Calculated properties

Calculations on an O atom (neighbours Zn at 1.96 Å (which has 4 O), Zn at 1.96 Å (4 O), Zn at 2.00 Å (4 O), Zn at 2.08 Å (5 O)) in amorphous In-Zn-O with In:Zn = 1:5 (defect-free, melt-quenched sample 5, broadened by 1 eV, energy scale aligned to the experimental peak of ZnO) with LAK with a full core hole on r2SCAN geometries (remark: not checked against measurements; a learned potential made the glass) yield an absolute height of the 1st of 2 peaks in the oxygen K-edge absorption spectrum of 1.22 Mb and a peak absorption cross section at the oxygen K edge (2nd peak out of 2) of 0.47 Mb.

Calculations on an O atom (neighbours Ga at 1.86 Å (which has 5 O), Ga at 1.88 Å (4 O), Ga at 2.01 Å (4 O); 2.1 Å from the defect) at an O vacancy (charge +2; the missing O was bonded to 3 Ga; nearest metals Ga at 1.9 Å, Ga at 2.2 Å, Ga at 2.9 Å, Ga at 3.0 Å and Ga at 3.2 Å) in amorphous Ga₂O₃ (spectral broadening 1 eV, measured ZnO peak used as the energy calibration standard) with LAK with a full core hole on r2SCAN geometries (remark: not checked against measurements; a learned potential made the glass; includes a lasting rearrangement of the glass) yield an absolute height of the 1st of 4 peaks in the oxygen K-edge absorption spectrum of 1.39 Mb, a peak absorption cross section at the oxygen K edge (2nd peak out of 4) of 0.72 Mb, an O K-edge absorption cross section at the 3rd of 4 peaks of 0.55 Mb and an O K-edge absorption cross section at the 4th of 4 peaks of 0.59 Mb.

Calculations on an O atom (neighbours Zn at 1.93 Å (which has 3 O), Zn at 2.02 Å (4 O), In at 2.10 Å (5 O), In at 2.25 Å (6 O); 2.25 Å from the defect) at an O vacancy (charge +2; the missing O was bonded to 1 In and 3 Zn; nearest metals Zn at 1.9 Å, Zn at 2.1 Å, In at 2.6 Å, Zn at 2.9 Å and Ga at 3.3 Å) in amorphous InGaZnO₄ cooled from the melt at 270 K/ps (spectral broadening 1 eV, measured ZnO peak used as the energy calibration standard) with r2SCAN with half a core hole (remark: not checked against measurements; a learned potential made the glass; includes a lasting rearrangement of the glass) yield an absolute height of the 1st of 5 peaks in the oxygen K-edge absorption spectrum of 1.00 Mb, a peak absorption cross section at the oxygen K edge (2nd peak out of 5) of 0.93 Mb, an O K-edge absorption cross section at the 3rd of 5 peaks of 1.03 Mb, an O K-edge absorption cross section at the 4th of 5 peaks of 0.72 Mb and an O K-edge absorption cross section at the 5th of 5 peaks of 0.58 Mb.

Calculations on an O atom (neighbours Ga at 1.81 Å (which has 4 O), Ga at 1.86 Å (4 O), Ga at 1.93 Å (5 O)) in amorphous In-Ga-O with In:Ga = 1:5 (defect-free, melt-quenched sample 5, broadened by 1 eV, energy scale aligned to the experimental peak of ZnO) with r2SCAN with a full core hole (remark: not checked against measurements; a learned potential made the glass) yield an absolute height of the 1st of 3 peaks in the oxygen K-edge absorption spectrum of 1.13 Mb, a peak absorption cross section at the oxygen K edge (2nd peak out of 3) of 1.02 Mb and an O K-edge absorption cross section at the 3rd of 3 peaks of 0.48 Mb.